When Hf4CN3 in P-3m1 is calculated with DFT-HSE06, the computed bandgap energy is 0.00 eV.

We ran rMS-RPBEl on the (110) surface of CaYAuAg in F-43m (7.6 Å film) (remark: doubtful) and found that its DOS within ~0.2 eV of EF is 0.728 states/eV per atom.

We ran DFT (LDA) on a substitutional Pb impurity at the Ga site in InGa2AlAs4 in I-42m (1 in 10) and found that its computed HOMO-LUMO gap is 0.000 eV.

When a neutral vacancy on the Mo sublattice (14-fold site) in ZrTa5Mo6 in C2/m (24-atom cell) is calculated with r2SCAN+SOC, the DOS within ~0.4 eV of EF is 0.937 states/eV per atom.